* tetragonal IrNiO₄ (space group I4₁md, #109): r²SCAN (remark: doubtful) isotropic shear modulus μ (Hill approximation) 93.92 GPa, Hill Young's modulus EH 247.5 GPa, second-order elastic constant C11 453.3 GPa, second-order elastic constant C12 49.59 GPa, second-order elastic constant C13 151.1 GPa, second-order elastic constant C33 434.2 GPa
* Fe2CoPdNi2, (100) film, about 11 Å thick (on the ordered crystal's own axes): PBEsol magnetization M 1.49 μB per atom
* Cd4Hg6Se4TeS5 (space group Pm): PET-OMat-S (machine-learned potential) shear sound speed (polycrystalline) 1.522 km s⁻¹, elastic-constant Debye temperature TD 165.5 K
* WMoS₃Se, substitutional vanadium on the W site in a sheet, on 1 of 6 sublattice sites: PBEsol (remark: doubtful) work function Φ 5.95 eV
* tetragonal La₂CoPdC (space group P4/mmm, #123): r²SCAN average DOS within approximately ±0.4 eV of the Fermi level 0.508 states/eV per atom
* tetragonal PtAu₂Cu₄ (space group I4/mmm, #139), substitutional Ag on the Pt site, on 1 of 4 sublattice sites: r²SCAN lattice constant a 5.475 Å, lattice parameter c 7.127 Å, mean distance between the dopant and its 12 nearest neighbours 2.686 Å, lattice volume change on a per-atom basis 0.517 %
* SbTeCl, neutral Sb monovacancy in a sheet, 36 atoms/cell: r²SCAN (remark: doubtful) IP 5.40 eV
* rhombohedral PtTe (space group R3̄m, #166), substitutional Sn on the Pt site, dopant: Sn, 7.14%: rVV10 average DOS within approximately ±0.4 eV of the Fermi level 0.520 states/eV per atom
* hexagonal BaZn(112̄0) (space group P6₃/mmc, #194), d_slab = 11.5 Å: BEEF-vdW work function Φ 2.81 eV
* InGaSSe2 (space group R3m), sheet, 1 layer: PBEsol+D3(BJ) calculated energy band gap 0.50 eV
* trigonal K₂CuIrH₆ (space group P3̄m1, #164): LDA lowest zone-centre optic mode frequency (negative when imaginary) -39.95 1/cm
* rhombohedral In₅Ga₂As₂Sb₅ (space group R3m, #160), neutral Sb monovacancy (site 3 of 5), 42-atom supercell, referenced to the pure elements: HSE06 (remark: doubtful: it includes the strain energy of another functional's geometry) defect formation enthalpy ΔHf 2.43 eV
* IrSb2 (space group P21/c), (010) surface, 6.6 Å film: HSE06 calculated direct band gap 0.834 eV
* Zr2MoGe2 (space group P4/mbm), (101) surface, 9.9 Å film: optPBE-vdW work function Φ 3.95 eV
* tetragonal Ru₂PtCoAl₄ (space group P4/mmm, #123): LDA average DOS within approximately ±0.4 eV of the Fermi level 0.469 states/eV per atom
* orthorhombic Zr₂SSe₃ (space group Pmn2₁, #31): HSE06+D3 lattice constant a 3.746 Å, lattice constant b 6.486 Å, lattice parameter c 12.70 Å, theoretical density 4.859 g/cm^3, average nearest-neighbor distance ⟨dNN⟩ 2.618 Å, average spacing between adjacent layers 6.351 Å
* trigonal Zr₂Ni₄InGa(101̄0) (space group P3̄m1, #164), d_slab = 10.8 Å: PBEsol work function Φ 3.88 eV
* trigonal Y₃Ag₃Si₂Ge (space group P31m, #157): rSCAN average DOS within approximately ±0.4 eV of the Fermi level 0.155 states/eV per atom
* cubic ZrAuZn₂(110) (space group F4̄3m, #216), d_slab = 11.4 Å: MS-B86bl work function Φ 4.15 eV
* VPtSe₄, atomically thin sheet: LDA (remark: doubtful) work function Φ 4.92 eV
* tetragonal HfMnIr₂Co₂Al₂ (space group P4̄m2, #115), neutral antisite Co on the Hf sublattice, 32 atoms/cell: PBEsol average DOS within approximately ±0.4 eV of the Fermi level 0.458 states/eV per atom, spin polarisation of the electronic states near the Fermi level 23.50 %, total spin moment per cell 22.3 μB, largest local magnetic moment (spin contribution) 3.116 μB
* monoclinic TaNb₄Se₂S₂(001) (space group C2/m, #12), d_slab = 20.8 Å: r²SCAN surface energy per unit area 0.76 J/m2
* HfNb2VN4 (space group P3m1): r²SCAN average volume per atom 10.4 Å³/atom
* hexagonal ScAl₂P₃ (space group P6̄m2, #187), neutral antisite Al on the Sc sublattice, 24-atom supercell, referenced to the pure elements: PBEsol defect formation enthalpy ΔHf 2.83 eV